We ran PBEsol with a finer k-mesh on r²SCAN+rVV10 geometries on (0001)-oriented wurtzite Al0.67Sc0.33N between shorted (111)-oriented platinum electrodes (8 cation planes thick, ordered alloy with zigzag chains of the rarer cation, fcc Pt strained to fit the film, abrupt single-domain model, polarized from bottom to top, with one N vacancy in the layer of cation plane 5 from the bottom, one per 55 Å², neutral cell) (remark: not checked against measurements) and found that its ΔE_vac (ref. N2, 0 K, uncorrected) is 3.59 eV.